Computed values

[DFT (PBEsol)] orthorhombic Au5Pd6Fe (010) (Cmmm), 6.0 Å thick film (remark: doubtful): near-Fermi-level density of states (DOS, window half-width ≈ 0.2 eV) = 0.692 states/eV per atom
[HSE06 hybrid DFT] tetragonal Au4Cu4Ru (I4/mmm): net spin moment = 0.22 μ_B/atom